Simulation summary

Q: What does CCSD(T)//ωB97X-D3(BJ) give for the gas-phase dissociative ionization e⁻ + P(OMe)2 → P(OMe)⁺ + OCH3 + 2 e⁻ (remark: not checked against measurements)?
A: The thermochemical threshold at 0 K is 11.52 eV.

Q: What does PBE0-D3(BJ)//ωB97X-D3(BJ) give for gas-phase negative ion formation via e⁻ + WO2I → WOI + O⁻ (remark: not checked against measurements)?
A: The thermochemical threshold at 0 K is 5.55 eV.

Task: estimate the PBE0-D3(BJ)//ωB97X-D3(BJ) result for dissociative attachment of a free electron to an isolated ZnF molecule producing Zn and F⁻ (remark: not checked against measurements).
Answer: thermochemical threshold at 0 K -0.32 eV

Q: What does PBE0-D3(BJ)//ωB97X-D3(BJ) give for the gas-phase ion-pair formation e⁻ + YCl2(OMe) → YCl2⁺ + OCH3⁻ + e⁻ (remark: not checked against measurements)?
A: The thermochemical threshold at 0 K is 10.04 eV.

Task: estimate the B2GP-PLYP-D3(BJ)//ωB97X-D3(BJ) result for the gas-phase ion-pair formation e⁻ + BCl2(NHtBu) → BCl(NHtBu)⁺ + Cl⁻ + e⁻ (remark: not checked against measurements).
Answer: thermochemical threshold at 0 K 7.74 eV

Q: What does PBE0-D3(BJ)//ωB97X-D3(BJ) give for the gas-phase dissociative ionization e⁻ + MoCl4(PMe3)2 → MoCl4(PMe3)⁺ + PMe3 + 2 e⁻ (remark: not checked against measurements)?
A: The thermochemical threshold at 0 K is 9.35 eV.

Task: estimate the ωB97M-V//ωB97X-D3(BJ) result for the electron-impact fragmentation of Ni(CO)2(PF3) gas into the anion Ni(CO)(PF3)⁻ and the cation CO⁺ (remark: not checked against measurements; the double hybrid and the other functionals disagree).
Answer: thermochemical threshold at 0 K 14.99 eV

Task: estimate the B2GP-PLYP-D3(BJ)//ωB97X-D3(BJ) result for the gas-phase EI fragmentation CFClI2 + e⁻ → [CFClI]⁺ + I + 2e⁻ (remark: this method's mean absolute error is over its lab check's limit).
Answer: thermochemical threshold at 0 K 9.67 eV

Task: estimate the r2SCAN-D4//ωB97X-D3(BJ) result for the gas-phase ion-pair formation e⁻ + CoCp(C2H4) → Co(C2H4)⁺ + Cp⁻ + e⁻ (remark: not checked against measurements).
Answer: thermochemical threshold at 0 K 8.69 eV

Q: What does CCSD(T)//ωB97X-D3(BJ) give for the gas-phase dissociative electron attachment e⁻ + GeF2I2 → GeFI2 + F⁻ (remark: not checked against measurements)?
A: The thermochemical threshold at 0 K is 1.71 eV.

Q: What does PBE0-D3(BJ)//ωB97X-D3(BJ) give for dissociative electron attachment to gas-phase MoHCl4 yielding MoHCl3⁻ + Cl (remark: not checked against measurements)?
A: The thermochemical threshold at 0 K is -0.07 eV.

Q: What does PBE0-D3(BJ)//ωB97X-D3(BJ) give for the gas-phase ion-pair formation e⁻ + SiH3SiH → Si(SiH3)⁺ + H⁻ + e⁻ (remark: not checked against measurements)?
A: The thermochemical threshold at 0 K is 10.23 eV.